Q: What does r²SCAN give for Co1 Ti1 in Pm-3m, cubic (-1.2% uniaxial deformation along [111]) (remark: doubtful)?
A: The net magnetic moment is 0.4 μB/atom.

Q: What does r²SCAN+rVV10 give for F6 Pt1 Ta1 in C2/m, monoclinic (-3.6% (100) biaxial strain, out-of-plane dimension fixed)?
A: The density of states within about 0.2 eV of the Fermi level is 0.458 states/eV per atom.